formula & space group & theory & remark & result \\
\hline
Cl4 S3 Sc4 Se1 & Fmm2 & LC-ωPBE & doubtful: it includes the strain energy of another functional's geometry & energy of mixing from ScSCl and ScSeCl in the Pmmn structure 4.098 meV/atom \\
C1 Ge1 Pb1 Sn1 & P-4m2 & PBEsol & without LO-TO splitting & highest zone-center phonon 472 cm⁻¹ \\